Computed values

- OH-terminated amorphous HfO₂ (6.7 OH nm⁻²), reaction O-H* + Hf(NMe2)4 → O-Hf(NMe2)3* + HNMe2 (Hf(NMe2)4 = tetrakis(dimethylamido)hafnium) at a full inhibitor layer of methanethiol (bound by MeSH + OH* → CH3S* + H2O; 3.3 per nm²), 1.19 nm² surface unit cell, gas-phase pressure of 10 Pa: transition-state theory on optB88-vdW//r2SCAN+rVV10 (remark: not checked against measurements; from a constrained structure, not a true saddle; one patch of a glass that a learned potential made; with estimated vibrations) decadic logarithm of the reverse reaction rate constant, k in s⁻¹, at 250 °C 12.4, log10 of the reaction probability at 250 °C 0.0
- clean TiN(100), reaction MoCl5 → MoCl4* + Cl* at a full inhibitor layer of 1,2,4-triazole (bound by triazole → C2H2N3* + ½ H2; 5.6 per nm²), less one molecule per cell,, 1.78 nm² surface unit cell, gas-phase pressure of 10 Pa: transition-state theory on r2SCAN+rVV10 (remark: not checked against measurements; from a constrained structure, not a true saddle; with estimated vibrations) decadic logarithm of the reverse reaction rate constant, k in s⁻¹, at 400 °C 12.2, lg(rf / s⁻¹) per site, reverse reaction excluded, T = 400 °C 4.1
- bare molybdenum(110), reaction MoOCl4 → MoCl4* + O* at a full inhibitor layer of butanal (bound by butanal → C4H7O* + ½ H2; 5.9 per nm²), 1.54 nm² surface unit cell, gas-phase pressure of 10 Pa: transition-state theory on r2SCAN+rVV10 (remark: not checked against measurements; a product has no bond to the surface, and might desorb; an unconfirmed saddle; each molecule is taken to wait as the bound ion; its electronic state is in doubt; with estimated vibrations) decadic logarithm of the reverse reaction rate constant, k in s⁻¹, at 400 °C -0.6
- bare tungsten(110), reaction Mo(CO)6 → Mo(CO)5* + CO* at a full inhibitor layer of 2,2,6,6-tetramethyl-3,5-heptanedione (enol) (bound by Hthd → C11H19O2* + ½ H2; 1.3 per nm²), 1.48 nm² surface unit cell, gas-phase pressure of 10 Pa: transition-state theory on rev-vdW-DF2//r2SCAN+rVV10 (remark: not checked against measurements; from a constrained structure, not a true saddle; the rate leaves out the wait in a deeper state, so may be far too fast; the top may be a constrained point on the way into the layer; with estimated vibrations) decadic logarithm of the reverse reaction rate constant, k in s⁻¹, at 250 °C -26.0, log10 of the reaction probability at 250 °C -15.2